Computed values

At the r2SCAN meta-GGA level, the (10-11) surface of Y3MnCo8 (R-3m) shows a surface energy of 1.63 J/m². According to r2SCAN meta-GGA, the (021) surface of Li4PdSn (Cmcm) has a surface energy of 0.56 J/m². At the r2SCAN meta-GGA level, the (10-1) surface of Ca1 O6 Sr5 (#12) shows a surface energy of 0.63 J/m². At the r2SCAN meta-GGA level, the (314) surface of Ga3 Ti4 V1 (#139) shows a surface energy of 2.17 J/m². At the r2SCAN meta-GGA level, the (001) surface of Sb2 Sc1 Zr3 (#99) shows a surface energy of 1.17 J/m². According to DFT (PBEsol), the (01-12) surface of Ba2Ca2Al15 (R-3m) has a surface energy of 0.66 J/m². According to r2SCAN meta-GGA, the (111) surface of D03 Fe3Ge has a surface energy of 1.91 J/m². At the RPBE level, the (10-1) surface of Cd2 In1 Sb5 (#12) shows a surface energy of 0.06 J/m². At the r2SCAN+rVV10 level, the (0001) surface of Bi2 Pb2 S6 Sr3 Te2 (#164) shows a surface energy of 0.15 J/m². According to r2SCAN+rVV10, the (001) surface of N1 Ta1 Zr1 (#129) has a surface energy of 2.04 J/m². According to DFT (PBEsol), the (10-11) surface of Hf3Ta2Ge3 (P63/mcm) has a surface energy of 2.28 J/m². According to r2SCAN meta-GGA, the (10-14) surface of Fe9 Ho1 Sc2 (#166) has a surface energy of 2.08 J/m².